[B1WC] GaAl₆P₄As₃ in R3m: theoretical direct band gap = 2.640 eV
[OFR2] Hf₂LiCl₆ in P3̄1m: theoretical band gap Eg = 0.00 eV
[LDA (VWN)] Ir₂Si in Fm3̄m: D(E) averaged from about 0.2 eV below to about 0.2 eV above EF = 0.843 states/eV per atom, mean carrier speed at the Fermi energy = 6.434 10⁵ m/s
[PBEsol] Zn₄Ru₂La₃ in C2/m: D(E) averaged from about 0.2 eV below to about 0.2 eV above EF = 0.585 states/eV per atom, isotropic shear modulus μ (Hill approximation) = 21.68 GPa, Young's modulus E in the Hill approximation = 58.79 GPa, Voigt-Reuss-Hill Poisson ratio ν_VRH = 0.356, aggregate compressional wave velocity VP = 3.550 km/s, transverse elastic wave velocity in the polycrystal = 1.679 km/s
[WC] Al₃Rh₃PtCo in P4mm (remark: doubtful): D(E) averaged from about 0.2 eV below to about 0.2 eV above EF = 0.723 states/eV per atom
[PET-OMat-S (machine-learned potential)] Ta5Cr3 in P4/mmm: lowest zone-center optical phonon frequency (negative if imaginary) = 38.97 cm⁻¹
[r2SCAN] HfMnSe4 in C2/m (remark: doubtful: it includes the strain energy of another functional's geometry): enthalpy of formation = -1.06 eV atom⁻¹
[MACE-MPA-0 (machine-learned potential)] MgCa₃ in Cmcm: enthalpy of formation = -0.02 eV atom⁻¹
[LDA] Co₂ScC in P6₂22, under 2.5 GPa: D(E) averaged from about 0.4 eV below to about 0.4 eV above EF = 0.880 states/eV per atom
[SevenNet-0 (machine-learned potential)] NbSc₂SbO₈ in Cmmm: compression modulus = 173 GPa
[SevenNet-l3i5 (machine-learned potential)] FePd4Ni4 in C2/m, +2% biaxial strain in the (100) plane: E_strain = 9.785 meV atom⁻¹, mean biaxial stress (tension positive) = 5.920 GPa
[r2SCAN+rVV10] montroydite (HgO) in Pnma, under uniaxial strain of +1.5% in the [100] direction: theoretical band gap Eg = 1.25 eV [experiment: unstrained HgO (Pnma): band gap 2.21 eV (300 K)]
[MS2] HfN in P6̄2m, +3% (0001) biaxial strain: D(E) averaged from about 0.2 eV below to about 0.2 eV above EF = 0.628 states/eV per atom
[r2SCAN] HgMgTe₂ in C2/c (remark: without LO-TO splitting): ω_max(Γ) = 281 cm⁻¹
[N12] C₁₀H₈As₃O₆V in C2: theoretical direct band gap = 1.824 eV
[r2SCAN+rVV10] SiH₄ in C2/c, under 2 GPa: harmonic average of the effective mass of holes over crystal directions = 1.027 m_0